## low-density amorphous InGaZnO₄ (4.75 g/cm³), In atom (bonded to 5 O; 3.70 Å from the defect) at an O vacancy holding one H (charge +1; as H on metal; the missing O was bonded to 3 In; nearest metals In at 2.2 Å, In at 2.2 Å, In at 3.0 Å, Zn at 3.2 Å and In at 3.7 Å)
LAK on r2SCAN geometries results
remark: such values missed their lab check, which had only other elements; a learned potential made the glass
¹¹⁵In quadrupolar coupling constant C_Q: 258 MHz